| compound | space group | case | functional | remark | result |
|---|---|---|---|---|---|
| Si substituting for Mo at the coincidence interface of tetragonal MoSi2(110) with β-Si3N4(0001) | - | Mo-site antisite (2.2 Å from the interface plane, one per 0.53 nm²), 3:1 commensurate cells, misorientation 29.9°, Si3N4 strains 3.1% and 2.8% | r2SCAN | not checked against measurements; an idealized interface, with no sites tried inside the Si3N4; the two sides sheared, so it depends on the coverage; the antisite atom relaxes over 1 Å off that site | solute segregation energy, referenced to a substitutional site in bulk MoSi2 (negative values favour segregation) -3.33 eV |
| CpH on Pt(111) | - | - | r²SCAN+rVV10//rev-vdW-DF2 | the same calculation in rev-vdW-DF2 missed its lab check | adsorption energy ΔE_ads (exothermic negative) -2.82 eV; energy of formation from CH4(g) and H2(g) 3.94 eV |
| single Ru atom on free-standing ML 1H-MoSe2 with one empty Se column | - | - | r²SCAN+rVV10 | not checked against measurements; leaving the opening costs more | through-sheet diffusion barrier from where the atom lands 1.35 eV |
| bare Ru(0001) | - | reaction Ru(chd)(CO)3 → Ru(chd)(CO)2* + CO* (Ru(chd)(CO)3 = tricarbonyl(1,3-cyclohexadiene)ruthenium) at a full inhibitor layer of butanal (bound by butanal → C4H7O* + ½ H2; 3.8 per nm²), less one molecule per cell,, 1.57 nm² cell | rev-vdW-DF2//r²SCAN+rVV10 | not checked against measurements; the inhibitors move aside, over an unknown barrier | adsorbed-product state energy with respect to the isolated reactants -2.76 eV |
| amorphous InGaZnO4 of low density (5.24 g/cm³) | - | Ga atom (bonded to 4 O; 3.82 Å from the defect) at interstitial H (charge -1; as H on metal; nearest metals Ga at 1.6 Å, Zn at 1.8 Å, Ga at 3.0 Å, Zn at 3.2 Å and Ga at 3.3 Å) | HSE06 on r²SCAN geometries | such values missed their lab check; a learned potential made the glass; usually not the lowest form at this charge | NQCC C_Q for Ga-71 10.3 MHz |
| vapor-phase elimination of atomic H from ZrHF3 to give ZrF3 | - | - | B2GP-PLYP-D3(BJ)//ωB97X-D3(BJ) | not checked against measurements | bond dissociation energy (BDE) at 0 K 3.06 eV |
| c-silicon | - | substitutional Pb dopant, neutral defects at 1e20 cm⁻³ | PBEsol (partly with r²SCAN force constants) + T-matrix and Boltzmann transport | the same calculation in r2SCAN missed its lab check | mean phonon-defect scattering rate at 1 THz (force-constant perturbation only) 0.016 ns⁻¹; mean phonon-defect scattering rate at 1.5 THz (force-constant perturbation only) 0.087 ns⁻¹; mean phonon-defect scattering rate at 2 THz (force-constant perturbation only) 0.36 ns⁻¹; mean phonon-defect scattering rate at 3 THz (force-constant perturbation only) 27 ns⁻¹; mean phonon-defect scattering rate at 4 THz (force-constant perturbation only) 68 ns⁻¹; mean phonon-defect scattering rate at 6 THz (force-constant perturbation only) 42 ns⁻¹ |
| electron-attachment-induced cleavage of vapor-phase CFClI into neutral CFI and the atomic chlorine anion | - | - | ωB97M-V//ωB97X-D3(BJ) | not checked against measurements | thermodynamic threshold (T = 0 K) -0.87 eV |
| gas-phase dissociative ionization e⁻ + GeMe2(OMe)2 → GeMe2(OMe)⁺ + OCH3 + 2 e⁻ | - | - | r²SCAN-D4//ωB97X-D3(BJ) | not checked against measurements | thermodynamic threshold (T = 0 K) 10.16 eV |
| β-Si3N4 | P63/m | Os on Si's site, net spin 1 μB at charge -1 and 0 μB at charge -2, in a metastable form at charge -1 | HISS | one charge is never the lowest (negative U); the spin is unsure | offset ΔQ of the potential energy curve minima for charge states -1 and -2 2.36 amu^½ Å; maximum displacement of any atom between the q = -1 and q = -2 geometries 0.16 Å |
| free-standing (111) slab of polar orthorhombic (Pca21) Hf0.5Zr0.5O2 with 8 cation layers | - | polar axis: c, ordering: alternate Hf/Zr planes, surface substitution: O → 2 F, count on each face: 4 per 45 Å² cell | LDA on r²SCAN+rVV10 geometries | not checked against measurements | bulk energy of the parent phase with respect to monoclinic P21/c bulk 43.3 meV per cation; electron potential energy in vacuum outside the positive polar surface minus that outside the negative one -2.57 eV |
| the gas-phase silylation Rh(acac)(cod) + Si2H6 → Rh(SiH3)(cod) + SiH3OC(CH3)(CHC(CH3)(O)) | - | acac: acetylacetonate, cod: 1,5-cyclooctadiene | ωB97X-D3(BJ) | - | Rh–O interatomic distance for the bond that reacts in the first reactant 2.05 Å; MBO of the reacting Rh–O bond in reactant 1 0.70; atomic charge of Rh in the first reactant from Hirshfeld population analysis 0.34 e; Si-Si bond length (reacting bond, second reactant) 2.33 Å; MBO(Si–Si) for the reacting bond in the second reactant 0.95; q_Hirshfeld(Si) at the reaction site in reactant 2 0.2 e |
| monoclinic (P21/c) HfO2 with Sc on 3.12% of the cation sites and Nb on 3.12% of the cation sites | - | stress-free, one quasi-random Hf30ScNbO64 cell | r²SCAN+rVV10 | - | crystal density 9.903 g cm⁻³; effective polar phonon frequency ω_eff 345 1/cm |
| Ti at the Σ11 (332)[1-10] symmetric tilt grain boundary in bcc Mo | - | substituting on the most open Mo site, one solute atom per 0.93 nm² | r2SCAN | this method missed its lab check | segregation energy from substitutional solution in bulk molybdenum (negative when the solute is bound) 0.10 eV |
| gaseous LaCp2⁻ | - | singlet, anion of: bis(cyclopentadienyl)lanthanum | ωB97X-D3(BJ) | a ground state's spin is unsure | ZPE correction 4.531 eV |
| gaseous Mo(OMe)4 | - | name: tetramethoxomolybdenum | B2GP-PLYP-D3(BJ)//ωB97X-D3(BJ) | not checked against measurements; a ground state's spin is unsure | first vertical ionization energy 6.31 eV; adiabatic IP 5.89 eV; adiabatic EA 0.67 eV; first VDE of the corresponding monoanion 2.02 eV |